Relaxed structures from a DFT study of the reaction Si-OH + HBr → Si-Br + H2O of one molecule with one Si-OH bond in amorphous SiO2 with one OH group to six Si (modelled as Si36O75H6)

They can include metastable forms, forms that only their symmetry keeps from distorting, and reference structures, such as a clean host or a free molecule. Many lattices were held, and may come from another functional. Learned potentials proposed many of the starting structures, and made any amorphous part.

A cell of the film after the gas was taken out (6 H, 75 O and 36 Si atoms), relaxed in r2SCAN+rVV10:
117
Lattice="12.1212 -0.1404 -0.359 -0.1419 11.7578 -0.3131 -0.3611 -0.3112 11.8695" pbc="T T T"
O 9.242 9.592 -0.172
O 0.397 0.058 0.045
Si 1.907 0.611 0.19
O 10.435 1.354 0.292
Si 7.586 4.326 0.257
O 8.808 3.343 0.642
O 7.899 5.86 0.625
Si 8.928 1.731 0.718
O 1.755 2.128 0.713
Si 2.219 3.661 0.823
O 2.527 11.391 0.928
O 6.293 3.744 1.031
O 3.421 7.646 1.168
Si 9.747 9.25 1.323
O 11.364 9.254 1.328
O 3.715 3.598 1.411
O 1.282 4.577 1.77
O 9.348 7.751 1.776
Si 8.002 6.863 1.888
O 6.81 7.982 1.864
Si 5.091 4.176 1.992
O 5.019 5.78 2.05
O 8.711 1.175 2.215
O 0.479 7.084 2.294
O 9.142 10.355 2.329
Si 2.098 10.991 2.449
Si 3.967 6.92 2.498
O 1.636 9.449 2.631
Si 0.241 8.633 2.701
O 5.741 10.261 2.755
Si 1.224 5.767 2.863
O 1.015 0.216 3.137
Si 6.13 8.736 3.119
O 7.984 5.91 3.192
Si 9.246 0.083 3.292
O 2.737 6.215 3.294
O 3.337 11.201 3.442
O 5.365 3.59 3.463
O 4.746 7.946 3.474
O 10.744 0.438 3.797
O 5.608 0.982 3.826
O 11.695 8.548 3.814
Si 4.911 11.224 3.761
O 0.378 2.59 4.086
H 8.001 6.216 4.109
O 0.44 5.222 4.16
Si 0.167 0.998 4.251
O 3.307 2.319 4.37
Si 4.933 2.351 4.379
O 7.155 8.749 4.36
H 7.472 0.668 4.468
O 8.253 0.1 4.569
H 2.853 1.764 5.02
Si 0.243 3.889 5.04
O 10.873 3.673 5.322
Si 11.172 8.709 5.321
O 5.044 10.793 5.311
O 9.589 9.081 5.377
O 0.792 0.612 5.704
H 3.884 5.223 5.712
Si 8.054 8.657 5.682
H 5.901 10.652 5.738
O 5.484 2.578 5.883
O 8.037 7.085 6.089
O 11.462 7.331 6.117
O 1.358 3.934 6.222
O 4.484 5.021 6.44
O -0.101 10.022 6.382
Si 0.347 11.518 6.733
Si 10.354 4.015 6.814
O 8.904 4.723 6.792
O 7.361 9.584 6.834
Si 4.739 3.512 6.97
O 3.35 2.77 7.421
O 11.467 5.035 7.439
Si 8.45 6.18 7.381
O 11.412 0.318 7.527
Si 11.296 6.636 7.571
O 10.323 2.7 7.744
Si 1.904 3.487 7.678
O 1.844 -0.201 7.932
O 9.763 6.866 8.061
O 5.752 3.675 8.226
Si 11.491 1.736 8.304
O 0.835 2.507 8.378
H 6.634 5.359 8.37
O 7.261 6.097 8.443
Si 7.176 9.745 8.447
O 2.226 4.701 8.708
O 3.46 10.165 8.931
O 7.072 11.326 8.854
O 0.258 7.333 8.971
O 5.811 9.045 8.988
O 8.45 9.022 9.131
Si 2.045 10.91 9.056
O 0.839 9.875 9.357
Si 5.616 3.228 9.783
O 11.297 1.506 9.883
O 5.665 1.619 9.911
Si 4.643 9.682 9.923
O 9.842 11 9.911
Si 0.318 8.526 10.063
Si 2.854 4.707 10.202
O 10.923 8.595 10.211
Si 9.548 9.443 10.233
O 4.212 3.827 10.306
Si 6.464 0.306 10.423
O 6.874 3.894 10.548
O 2.254 0.229 10.595
O 3.16 6.227 10.626
O 5.269 10.973 10.698
Si 10.874 0.368 10.947
O 4.019 8.653 10.989
O 1.807 4.034 11.229
O 1.381 8.114 11.212
Si 2.902 7.585 11.457
O 7.509 0.74 11.567
